{"compound": "3C-SiC", "system": "C_Si–O_C complex, 3C polytype, charge +1, spin 1/2, about C3v symmetry, nucleus: Si with 4 C at 1.87 to 1.92 Å, 2.67 Å from the atom with the most spin, mean of 3 alike", "method": "r2SCAN on HSE06 geometries", "remark": "the isotropic part lacks core polarization", "A_iso(²⁹Si) [MHz]": -49.1, "b(²⁹Si) (A∥ = a + 2b) [MHz]": -3.34}